Rh₃Pd₂Pt₄ in C2/m, no. 12
functional: r²SCAN
site moments (Pd): 0.45 μB

Ra₂CoReO₆ in Fm3̄m, no. 225
functional: r2SCAN+U
site moments (Co): 2.61 μB
site moments (Re): -0.40 μB